Simulation summary

compound  system  theory  remark  equilibrium length of the product's newly created As-Si bond [Å]  equilibrium length of the product's newly created H-Si bond [Å]
(2×1) reconstruction of clean Si(001)  reaction AsH2C(CH3)3(g) → AsHC(CH3)3* + H* (dissociative adsorption) at facing atoms of two dimer rows (bare Si and bare Si), cell area 2.36 nm²  r2SCAN+rVV10  a state with two lone dangling bonds may have a lower, spin-polarized form  2.38  1.49